Calculated properties

- Rn (space group Fm3̄m, no. 225), initially FCC: rVV10 incompressibility 7 GPa
- Cu₂GaScO₄ (space group P3̄m1, no. 164): DFT (PBEsol) incompressibility 154 GPa
- NiTa₂F₁₂ (space group P1̄, no. 2): rVV10 incompressibility 23 GPa
- AgLiWO₄ (space group I4̄, no. 82): PET-OMat-S (machine-learned potential) incompressibility 35 GPa
- Hf₄Si₂CN (space group P3̄m1, no. 164): DFT (r2SCAN) incompressibility 180 GPa
- AgScSiSe₄ (space group I4̄, no. 82): PET-OMAD-S (machine-learned potential) incompressibility 35 GPa
- Al5AsSb4 (space group I-4): DFT (r2SCAN) incompressibility 59 GPa
- NbSn₂S₆ (space group C2/m, no. 12), keeping the VSn₂S₆ lattice: rVV10 incompressibility 48 GPa
- NaSrLaBr₆ (space group P3, no. 143): PET-MAD-S 1.6 (machine-learned potential) incompressibility 34 GPa
- LaCdIn5 (space group P4/mmm): optB88-vdW incompressibility 42 GPa
- Mn₁₄FeCo (space group P4/mmm, no. 123): MEAM (force field) incompressibility 142 GPa
- zinc telluride (space group R3̄m, no. 166): DFT (LDA) incompressibility 33 GPa; vs experiment: ZnTe (cubic ZnS type, F-43m): bulk modulus 51 GPa (mean cation polyhedral modulus, equals crystal's by symmetry)
- Cd₃HgZn₄Te₈ (space group R3m, no. 160): Stillinger-Weber (force field) incompressibility 48 GPa
- Ta₃Fe (space group Pm3̄n, no. 223): DFT (r2SCAN) incompressibility 229 GPa
- Cd2Sn2AsSb3 (space group C2): PET-MAD-S 1.6 (machine-learned potential) incompressibility 44 GPa
- Y₂Mn₂Ga₂C (space group C2/m, no. 12): PET-OMat-S (machine-learned potential) incompressibility 97 GPa